DFT results

Task: estimate the mBEEF result for orthorhombic Cu4Pd2AuSn (space group Amm2) (remark: doubtful: it includes the strain energy of another functional's geometry).
Answer: energy of mixing from Cu6AuSn and Pd6AuSn in the P-6m2 structure -83.16 meV/atom